Crystal & Space group & System & Functional & Remark & Calculated direct band gap [eV] \\
\hline
CdHgSe$_2$ & P-4m2 & using the CdHgS$_2$ cell parameters & PBE+D3 & doubtful: the gap is so narrow that the bands may be crossed or inverted & 0.116 \\